DFT results

LDA predicts that the (100) surface of epsilon-Cu3Sn (Pmmn) (8.4 Å film) has a ⟨dNN⟩ of 2.561 angstrom, a film thickness (nucleus to nucleus) of 6.708 angstrom and a shortest interatomic distance of 2.511 angstrom. optB88-vdW predicts that Sr₂Pb₃ (P4/mbm, #127) has a near-Fermi-level density of states (DOS, window half-width ≈ 0.2 eV) of 0.575 states/eV per atom. PBE predicts that Ti_Hf in HfNbC₂ (Pmmm, #47) (under +0.8% of biaxial strain in the (100) plane ({110} on the underlying cubic axes), 1 in 8) has a ΔE_sub of 0.3 eV. MACE-MPA-0 (machine-learned potential) predicts that Rb3KHg2O4 (Amm2) has a formation energy from the elements of -1.1 eV per atom. r2SCAN gives a (101̄0)-oriented Mg₂Cu₃Si surface (P6₃/mmc, #194) (8.6 Å film) a near-Fermi-level density of states (DOS, window half-width ≈ 0.2 eV) of 0.300 states/eV per atom. PW91 predicts that a (100)-oriented ZrBrCl surface (P4/nmm, #129) (11.6 Å film) (remark: doubtful: it includes the strain energy of another functional's geometry) has a surface formation energy of -0.3 J m⁻². PBE gives a (112̄0)-oriented BaAg₂S₂ surface (P3̄m1, #164) (8.6 Å film) (remark: doubtful: it includes the strain energy of another functional's geometry) a surface formation energy of 0.4 J m⁻². PBEsol gives neutral Ru_Al in ordered RuGa₀.₅Al₀.₅ (P4/mmm, #123) (32-atom cell) a mean outward displacement of first-shell atoms from the defect site of -0.003 angstrom and a largest displacement magnitude among host-lattice atoms of 0.019 angstrom.